Calculated properties

GdCoPbSi2 [Ama2, no. 40] by r²SCAN → magnetic moment per atom 1.4 μ_B/atom
Fe2YO [Imma, no. 74], -1.5% uniaxial strain along [010] by HSE → magnetic moment per atom 0.0 μ_B/atom
Mg4CuO5 [I4/m, no. 87] by r²SCAN → magnetic moment per atom 0.1 μ_B/atom
MnAgGa2 [P4/mmm, no. 123] by PBEsol+SOC → magnetic moment per atom 0.5 μ_B/atom
VZrPtSe6 [P3m1] by rev-vdW-DF2 → magnetic moment per atom 0.1 μ_B/atom
CaIrO3-type manganese metagermanate by GGA-PBEsol (remark: not the ground state) → magnetic moment per atom 1.0 μ_B/atom
TiInF6 [R-3, no. 148] by WC → magnetic moment per atom 0.1 μ_B/atom
NbPt2Ni [I4/mmm], on the lattice of HfPt2Ni by PBEsol+SOC → magnetic moment per atom 0.0 μ_B/atom
SrMnPb [P4/nmm, no. 129], on the lattice of SrMnGe by HSE → magnetic moment per atom 1.3 μ_B/atom
Os2Fe4GaSn [Amm2], +1.2% biaxial strain in the (010) plane by rVV10 → magnetic moment per atom 1.2 μ_B/atom
CoPt3Fe4 [C2/m, no. 12] by GGA-PBEsol → magnetic moment per atom 1.7 μ_B/atom
MoCo5Pt6 [Immm], at 6 GPa by GGA-PBEsol → magnetic moment per atom 0.7 μ_B/atom